According to PET-MAD, by classical dynamics, Na4O5W (C2/c) (element: Na, temperature: 600, vacancies: 2) (remark: an upper limit) has a log10 of Na's tracer diffusion coefficient (or its upper limit) at 600 K with 2% of its sites empty, in dynamics under a universal potential of -7.83 cm²/s and a log10 of Na's ionic conductivity (or its upper limit) at 600 K with 2% of its sites empty, in dynamics under a universal potential of -2.82 S/cm. At the PET-MAD, by classical dynamics level, F7Ga2Na (C2) (element: Na, temperature: 600, vacancies: 2) (remark: an upper limit) shows a log10 of Na's tracer diffusion coefficient (or its upper limit) at 600 K with 2% of its sites empty, in dynamics under a universal potential of -7.03 cm²/s and a log10 of Na's ionic conductivity (or its upper limit) at 600 K with 2% of its sites empty, in dynamics under a universal potential of -2.63 S/cm.